First-principles data

| formula | system | functional | remark | result |
|---|---|---|---|---|
| hydroxylated wurtzite ZnO(0001), with 5.6 bridging OH per nm² | surface Zn atom (bonded to 4 O; 1.3 Å below the adsorbate-free surface's top heavy atom) beside the adsorbed product of the step O-H* + GaCl3 → O-GaCl2* + HCl, coverage 0.92 per nm² | r2SCAN ΔSCF on r2SCAN+rVV10 geometries | its lab check passed, but had no case like this; the slab has an unscreened polarization field; the slab's own field lowers the top's lines by roughly 0.2 eV against the substrate's; its calibration, in a metal, may not carry over; the product may have lower forms | binding energy E$_b$ of the zinc 2p3/2 level with respect to the vacuum level of the surface without adsorbates (calibrated to one measured line) 1024.76 eV |
| W(110), with half a layer of O in threefold hollows (2×1) | Zn atom (in C2H5Zn; bonded to C, and to 3 W of the surface) of the adsorbed product of the step ZnEt2 → ZnEt* + Et*, coverage 0.88 per nm² | PBEsol ΔSCF on r2SCAN+rVV10 geometries | its lab check passed, but had no case like this; its calibration, in a metal, may not carry over; the product may have lower forms | Zn 2p3/2 core-level binding energy (CLBE, Fermi-level reference, aligned to one measured peak) 1021.35 eV |